compound & space group & theory & B_0 [GPa] \\
\hline
triclinic SrLa₁₂Sn₂TcO₂₄ & P1, no. 1 & r2SCAN & 108 \\